When the gas-phase dissociative electron attachment e⁻ + Y(OH)(OEt)2 → Y(OH)(OEt)⁻ + OEt is calculated with ωB97M-V//ωB97X-D3(BJ) (remark: not checked against measurements; a structure keeps a stray imaginary mode), the 0 K thermochemical threshold energy is 3.97 eV.

We ran HSE06 on r2SCAN geometries on an O atom (bonded to 3 Ga; 3.68 Å from the defect) at an O vacancy holding one H (charge +1; as H on metal; the missing O was bonded to 3 Ga; nearest metals Ga at 1.7 Å, Ga at 2.1 Å, Ga at 2.2 Å, Ga at 3.4 Å and Ga at 3.6 Å) in amorphous indium gallium oxide with an atomic In:Ga ratio of 1:5 (remark: such values missed their lab check; a learned potential made the glass; the structure isn't a minimum in HSE06) and found that its ¹⁷O QCC (C_Q) is 5.25 MHz.

When H elimination from the amidinate complex Ir(Me-amd)(CO)2* to Ir(CH3NC(CH3)NCH2)(CO)2* + H* on the CN-covered (6.2 per nm²) (111) face of iridium (1.61 nm² cell, Me-amd: N,N'-dimethylacetamidinate) is calculated with r2SCAN+rVV10//rev-vdW-DF2 (remark: this method puts whole depositions too far uphill; the layer rearranges into a higher form than its reference, and a lower one may exist; the search may have missed a lower arrangement of the layer), the reaction energy with each species adsorbed separately is 0.75 eV.

When an N atom (in C2H6N; bonded to 2 C, and to Ti of the surface) of the adsorbed product of the step Zr(NMe2)4 → Zr(NMe2)3* + NMe2* on pristine TiN(100) (coverage 0.86 per nm²) is calculated with r2SCAN ΔSCF on r2SCAN+rVV10 geometries (remark: not checked against measurements; the program warned about the relaxation's electronic state; the product may have lower forms), the initial-state part of the N 1s shift (relative to N bonded to 2 C and Zr in gaseous Zr(NMe2)4, after adding the adsorbate-free surface's work function) is -0.15 eV.

We ran detailed balance with unit sticking on optB88-vdW//rev-vdW-DF2 on RuF4 adsorbed on Al/Ru-terminated RuAl(110) (remark: the same calculation in rev-vdW-DF2 missed its lab check on binding energies; some starts fell apart, so it may be short-lived) and found that its log10(k_des/s⁻¹) at 200 °C is -38.6, its log10(k_des/s⁻¹) at 300 °C is -28.6 and its log10(k_des/s⁻¹) at 400 °C is -21.7.

When the reaction Al-O + HCl → Al-Cl + H-O of one molecule with one Al-O bond in a-Al2SiO5 (at the bond with the lowest transition state found) is calculated with PBE0-D3(BJ) on r2SCAN+rVV10 geometries (remark: barely checked against measurements; a learned potential made the glass; probably about 0.2 eV too low, to judge by coupled cluster on molecules; the search is unsure in glasses with a metal; the molecule may have easier ways to react), the barrier height from the molecule's lowest-energy configuration adjacent to the bond is 0.34 eV.

We ran HSE06 on a complex of a copper interstitial defect and hafnium-site strontium in monoclinic HfO2 (charge 0, spin 1/2, about C1 symmetry, nucleus: Hf with 7 O at 2.04 to 2.24 Å and 1 Cu at 2.55 Å, 2.55 Å from the atom with the most spin) (remark: hardly checked against measurements for such a metal; the isotropic part lacks core polarization) and found that its A_iso(¹⁷⁷Hf) is -5.69 MHz and its ¹⁷⁷Hf anisotropic hyperfine parameter b (A∥ = a + 2b) is -0.29 MHz.

When a complex of an yttrium-site vacancy and yttrium-site silicon in cubic Y2O3 (charge -2, on the Y site with 6 O at 2.25 to 2.33 Å, atom: O with 1 Si at 1.64 Å and 2 Y at 2.43 to 2.46 Å, 1.6 Å from the defect) is calculated with HSE06 ΔSCF on r2SCAN geometries (remark: such values missed their lab check), the O 1s core-level shift relative to the perfect crystal is -0.01 eV.

We ran rev-vdW-DF2 on the band of the Al-O stretch of OH bonded to Al, Ga and In (mixed with the Ga-O stretch of O bonded to Al, Ga and In; 2 modes per cell) at the reacting site after the step O-H* + O-AlMe2* → (O)2AlMe* + CH4 (earlier: AlMe3 monomer binds at O-H and loses Me as CH4) on amorphous InGaZnO4 surface model (OH coverage = 6.9 nm⁻²) (1.2 nm² cell) (remark: such values missed their lab check in r2SCAN+rVV10; one small patch, and a learned potential made the glass; the product may have lower forms) and found that its harmonic freq. (intensity-weighted avg.) is 572 cm⁻¹.

When a complex of an oxygen interstitial and aluminum-site lanthanum in alpha-Al2O3 (charge -1, spin 1/2, about C1 symmetry) is calculated with PBEsol on HSE06 geometries (remark: this charge is never the stable one), the net spin magnetization summed over all Al sites is -0.01 electrons, the net spin magnetization summed over all La sites is 0.01 electrons and the net spin magnetization summed over all O sites is 1.00 electrons.

When the reaction Ni(CH2CHCH2)Cp(g) + 13 AlH(CH3)2(g) → NiAl3(s) + Al(CH2CHCH2)(CH3)2(g) + AlCp(g) + 8 Al(CH3)3(g) + 13/2 H2(g) is calculated with CCSD(T) with measured sublimation enthalpies and rev-vdW-DF2's formation energy of the solid, the reaction enthalpy at 298 K is -6.65 eV.

When a Zn atom (bonded to 4 O; 2.87 Å from the defect) at an O vacancy (charge +2; the missing O was bonded to 2 Ga and 2 Zn; nearest metals Ga at 2.0 Å, Zn at 2.4 Å, Ga at 2.8 Å, Zn at 2.9 Å and Zn at 3.3 Å) in amorphous In-Ga-Zn-O (In:Ga:Zn = 1:4:1) is calculated with r²SCAN (remark: such values missed their lab check; a learned potential made the glass), the C_Q (e²qQ/h) of ⁶⁷Zn is 20.1 MHz and the electric field gradient asymmetry parameter is 0.87.

We ran PBEsol ΔSCF on r2SCAN+rVV10 geometries on an N atom (in C6H17HfN2O; bonded to 2 C and Hf, and to Zr of the surface) of the adsorbed product of the step O-Hf(NEtMe)3* + H2O → O-Hf(NEtMe)2(OH)* + HNEtMe (earlier: Hf(NEtMe)4 binds at O-H and loses NEtMe as HNEtMe) on OH-terminated m-ZrO2(-111) (4.5 bridging OH nm⁻²) (coverage 0.75 per nm²) (remark: its lab check passed, but had no case like this; the product may have lower forms) and found that its binding energy E_b of the nitrogen 1s level with respect to the vacuum level of the surface without adsorbates (calibrated to one measured line) is 402.68 eV.

When the recoil ejection of O from the surface of initially clean Ru(0001) with 1.3 O atoms added per nm² (kick along the outward normal to the O atom, which has 3 O-Ru bonds to the surface and is outermost, 0.76 nm² cell at 0 K) is calculated with r2SCAN molecular dynamics (remark: not checked against measurements), the estimated outward kinetic energy E_k retained by the oxygen atom after ejection by a recoil of 6.549 eV is 0.19 eV and the estimated outward kinetic energy E_k retained by the oxygen atom after ejection by a recoil of 8.959 eV is 2.66 eV.

When aluminum-site lithium in GaAl3P4 (space group P-43m) (an ordered alloy) is calculated with r²SCAN (remark: the spin is unsure; this charge state isn't settled), the μ_Li in the PAW sphere at defect charge state q = 0 is 0.04 μ_B.

When the band of the bend of CH bonded to two C and Ru (the 2nd highest in wavenumber of 5 such; one mode per cell) at the reacting site before the step O-Ru(C5H5)* + HCOOH → O-Ru(O2CH)* + CpH (earlier: RuCp2 binds at O-H and loses Cp as CpH) on α-cristobalite SiO2(101) surface with 4.9 single silanol groups per nm² (1.6 nm² cell) is calculated with r2SCAN+rVV10 (remark: not checked against measurements), the surface-normal component of the infrared intensity per cell is 0.0 km/mol.